Sc₄TeS₅ (space group C2/m) by Boltzmann equation in r²SCAN (remark: without scattering by electrons) -> ratio of maximum to minimum directional lattice thermal conductivity at room temperature from the Boltzmann transport equation with the r2SCAN functional 3.11, worst-direction phonon thermal conductivity kph at room temperature (Boltzmann transport, r2SCAN) 2.19 W m-1 K-1, average κL (r2SCAN, 300 K) 4.26 W m-1 K-1
perovskite LaLuO₃ by DFT (r2SCAN) -> BTE-calculated LTC along the a axis at room temperature using r2SCAN 2.82 W m-1 K-1, κ_lat,b (300 K, BTE, r2SCAN) 2.82 W m-1 K-1, c-axis lattice thermal conductivity at room temperature from the Boltzmann transport equation with r2SCAN 2.65 W m-1 K-1, phonon mean free path at 50% cumulative lattice thermal conductivity at room temperature (BTE, r2SCAN) 36.0 nm, isotopically pure average lattice thermal conductivity at room temperature (r2SCAN, BTE) 2.77 W m-1 K-1, fractional four-phonon contribution to the inverse lifetime of heat-carrying phonons at room temperature from Boltzmann transport theory at the r2SCAN level 19.6 %
As2S5 (space group P21/c), (10-2) surface by r²SCAN+rVV10 -> E_surf 0.1 J/m²
diamond (C) by r²SCAN+rVV10 -> formation energy from the elements 0.1 eV/atom [experiment: formation enthalpy 1.9 kJ/mol (diamond, from graphite)]
Ba₃Mo₂O₇ (barium molybdenum oxide) (space group I4/mmm) by DFT (PBEsol) -> formation energy from the elements -2.5 eV/atom
intermetallic Pd₅ZnAl₂ (space group Pbam), (010) face by r²SCAN+rVV10 -> work function Φ 4.4 eV
intermetallic Mg₂Pd₅Sn (space group Pbam), (031) face by DFT (r2SCAN) -> E_surf 1.4 J/m²
LaZrSbO₆ (space group P312), (11-22) face by DFT (r2SCAN) -> E_surf 1.1 J/m²